First-principles data

PBEsol predicts that C2 Pb1 Si7 in Imm2 has an electronic DOS in a window of about ±0.2 eV centered on the Fermi energy of 0.214 states/eV per atom.